Simulation summary

a regular germanium-germanium bond close to the Ge(001)/nitrided GeO2 interface (1.1 Å into the Ge from interface 2, at a site bonded to 3 Ge + 1 N) was studied in HSE06 hybrid DFT (remark: one site in one model; one charge is only metastable; its rebonding leaves an atom further out short of a bond; this method missed its lab check), where its trap energy ET − EV for the +1/0 transition, referenced to the Ge valence band equals -1.27 eV, its distance of the (+1/0) trap level below EC of Ge equals 1.93 eV, its (+1/0) charge transition level above the a-GeO2 VBM equals 2.08 eV and its EC − Et (+1/0, a-GeO2) equals 3.11 eV.